Computed values

ScCu2InS4 (scandium copper indium sulfide) [I-4], -0.75% isotropic strain within the (100) plane / MACE-MPA-0 (machine-learned potential) / volume per atom 22 A^3/atom